formula  system  functional  remark  result
amorphous SiO2 with 4.1 OH per 100 Å² of surface  reaction O-H* + Ta(NMe2)5 → O-Ta(NMe2)4* + HNMe2 (Ta(NMe2)5 = pentakis(dimethylamido)tantalum) at a full inhibitor layer of bis(dimethylamino)dimethylsilane (bound by SiMe2(NMe2)2 + H* → SiC4H12N* + C2H7N; 2.1 per nm²), less one molecule per cell,, A = 1.45 nm², P = 10 Pa  transition-state theory on r2SCAN+rVV10  not checked against measurements; one patch of a glass that a learned potential made; the reference layer relaxed to a lower form; the slab has a lower form; with estimated vibrations  kB T² d ln k/dT for the reaction from the adsorbed state at 250 °C 0.41 eV; base-10 logarithm of the Arrhenius A factor for reaction from the adsorbed precursor state in s⁻¹ at 250 °C 14.4; decadic logarithm of the rate coefficient in s⁻¹ for reaction out of the adsorbed state at 250 °C 10.4; log10(k_−1/s⁻¹) for the reverse step at 250 °C 10.8; log10 γ (γ = reaction probability per collision) at 250 °C -2.2
bare (100) face of TiN  reaction C2H5O* + H2O → EtOH + OH* at a full inhibitor layer of ethanol (bound by EtOH → C2H5O* + ½ H2; 6.7 per nm²), A = 1.78 nm², P = 10 Pa  transition-state theory on optB88-vdW//r2SCAN+rVV10  r2SCAN+rVV10 missed its lab check on layers' densities and losses; the reference surface relaxed to a lower form  kB T² d ln k/dT for the reaction from the adsorbed state at 250 °C 0.13 eV; decadic logarithm of the rate coefficient in s⁻¹ for reaction out of the adsorbed state at 250 °C 11.8; Arrhenius activation energy for product desorption into the gas phase at 250 °C 1.25 eV; log10 of the rate coefficient for desorption of the gaseous product in s⁻¹ at 250 °C 6.2; log10 γ (γ = reaction probability per collision) at 250 °C -4.4
bare W(110) slab  reaction Ru(EtCp)2 → C14H17Ru* + H* (by C-H scission; Ru(EtCp)2 = bis(ethylcyclopentadienyl)ruthenium), A = 1.13 nm², P = 10 Pa  transition-state theory on rev-vdW-DF2//r2SCAN+rVV10  this method missed its lab check on sticking probabilities; crowded by its periodic images; the adsorbed molecule has a nearly broken bond  kB T² d ln k/dT for the reaction from the adsorbed state at 250 °C 0.27 eV; decadic logarithm of the rate coefficient in s⁻¹ for reaction out of the adsorbed state at 250 °C 10.7
a-Si3N4 with 4.3 NH2/nm² and 4.3 NH/nm²  reaction C6H4N3* + H2 → benzotriazole + H* at a full inhibitor layer of benzotriazole (bound by benzotriazole + NH2* → C6H4N3* + NH3; 3.4 per nm²), A = 1.16 nm², P = 10 Pa  transition-state theory on ωB97M-V//r2SCAN+rVV10  r2SCAN+rVV10 missed its lab check on layers' densities and losses; its edge-sharing tetrahedra may be unusually reactive; one patch of a glass that a learned potential made; the slab has a lower form  kB T² d ln k/dT for the reaction from the adsorbed state at 250 °C 2.59 eV; decadic logarithm of the rate coefficient in s⁻¹ for reaction out of the adsorbed state at 250 °C -14.8; log10(k_−1/s⁻¹) for the reverse step at 250 °C -8.9; Arrhenius activation energy for product desorption into the gas phase at 250 °C 1.11 eV; log10 of the rate coefficient for desorption of the gaseous product in s⁻¹ at 250 °C 7.0; log10 γ (γ = reaction probability per collision) at 250 °C -27.0
bare Ru(0001) slab  reaction AlMe3 → C3H8Al* + H* (by C-H scission; AlMe3 = trimethylaluminium), A = 1.01 nm², P = 10 Pa  transition-state theory on optB88-vdW//r2SCAN+rVV10  r2SCAN+rVV10 missed its lab check on sticking probabilities; a lower path may exist; with estimated vibrations  kB T² d ln k/dT for the reaction from the adsorbed state at 250 °C 0.50 eV; decadic logarithm of the rate coefficient in s⁻¹ for reaction out of the adsorbed state at 250 °C 9.0; log10 γ (γ = reaction probability per collision) at 250 °C 0.0
amorphous TiO2 with 4.1 OH per 100 Å² of surface  reaction O-H* + Ru(EtCp)2 → O-Ru(EtCp)* + EtCpH (Ru(EtCp)2 = bis(ethylcyclopentadienyl)ruthenium), A = 1.46 nm², P = 10 Pa  transition-state theory on r2SCAN+rVV10  this method missed its lab check on sticking probabilities; one patch of a glass that a learned potential made  kB T² d ln k/dT for the reaction from the adsorbed state at 250 °C 1.64 eV; base-10 logarithm of the Arrhenius A factor for reaction from the adsorbed precursor state in s⁻¹ at 250 °C 12.0; decadic logarithm of the rate coefficient in s⁻¹ for reaction out of the adsorbed state at 250 °C -3.8; log10(k_−1/s⁻¹) for the reverse step at 250 °C 6.9; log10 γ (γ = reaction probability per collision) at 250 °C -11.3
amorphous Al2O3 with 7.2 OH per 100 Å² of surface  reaction [C8H17S]* + Mo(CO)6 → [C8H17S]Mo(CO)5* + CO at a full inhibitor layer of 1-octanethiol (bound by OctSH + OH* → C8H17S* + H2O; 4.5 per nm²), less one molecule per cell,, A = 1.11 nm², P = 10 Pa  transition-state theory on optB88-vdW//r2SCAN+rVV10  not checked against measurements; an unconfirmed saddle; one patch of a glass that a learned potential made; the slab has a lower form; with estimated vibrations  kB T² d ln k/dT for the reaction from the adsorbed state at 250 °C 2.54 eV; decadic logarithm of the rate coefficient in s⁻¹ for reaction out of the adsorbed state at 250 °C -12.2; log10(k_−1/s⁻¹) for the reverse step at 250 °C 0.6; log10 γ (γ = reaction probability per collision) at 250 °C -23.9
bare Cu(111) slab  reaction Ru(dmbd)(CO)3 → Ru(dmbd)(CO)2* + CO* (Ru(dmbd)(CO)3 = tricarbonyl(2,3-dimethylbutadiene)ruthenium) at a full inhibitor layer of butylphosphonic acid (bound by BuPO3H2 → PC4H10O3* + ½ H2; 5.4 per nm²), less one molecule per cell,, A = 1.48 nm², P = 10 Pa  transition-state theory on r2SCAN+rVV10  not checked against measurements; a higher saddle may lie on the way; from a constrained structure, not a true saddle; the inhibitors move aside, over an unknown barrier; the reference layer relaxed to a lower form; the top may be a constrained point on the way into the layer; with estimated vibrations  kB T² d ln k/dT for the reaction from the adsorbed state at 250 °C 2.22 eV; base-10 logarithm of the Arrhenius A factor for reaction from the adsorbed precursor state in s⁻¹ at 250 °C 11.1; decadic logarithm of the rate coefficient in s⁻¹ for reaction out of the adsorbed state at 250 °C -10.3; log10(k_−1/s⁻¹) for the reverse step at 250 °C 8.6; log10 of the one-way (forward) rate per site in s⁻¹ at 250 °C, with no reverse reaction -20.9
amorphous HfO2 with 6.7 OH per 100 Å² of surface  reaction O-H* + Ru(EtCp)2 → O-Ru(EtCp)* + EtCpH (Ru(EtCp)2 = bis(ethylcyclopentadienyl)ruthenium) at a full inhibitor layer of butanethiol (bound by BuSH + OH* → C4H9S* + H2O; 3.3 per nm²), A = 1.19 nm², P = 10 Pa  transition-state theory on HSE06-D3(BJ)//r2SCAN+rVV10  not checked against measurements; from a constrained structure, not a true saddle; one patch of a glass that a learned potential made; with estimated vibrations  kB T² d ln k/dT for the reaction from the adsorbed state at 250 °C 1.85 eV; decadic logarithm of the rate coefficient in s⁻¹ for reaction out of the adsorbed state at 250 °C -5.3; log10(k_−1/s⁻¹) for the reverse step at 250 °C 9.5; log10 γ (γ = reaction probability per collision) at 250 °C -16.7
Cu2O(100) with 5.6 bridging OH per nm² (a model of copper's native oxide)  reaction Ru(tmm)(CO)3 → Ru(tmm)(CO)2* + CO (Ru(tmm)(CO)3 = tricarbonyl(trimethylenemethane)ruthenium) at a full inhibitor layer of butylphosphonic acid (bound by BuPO3H2 + OH* → PC4H10O3* + H2O; 5.6 per nm²), less one molecule per cell,, 1.43 nm² cell, gas at 10 Pa  transition-state theory on r2SCAN+rVV10  not checked against measurements; a structure isn't fully relaxed; a surface atom is drawn up, over an unknown barrier; from a constrained structure, not a true saddle; the reference layer relaxed to a lower form; with estimated vibrations  kB T² d ln k/dT for the reaction from the adsorbed state at 250 °C 3.53 eV; base-10 logarithm of the Arrhenius A factor for reaction from the adsorbed precursor state in s⁻¹ at 250 °C 12.4; decadic logarithm of the rate coefficient in s⁻¹ for reaction out of the adsorbed state at 250 °C -21.7; log10 γ (γ = reaction probability per collision) at 250 °C -34.3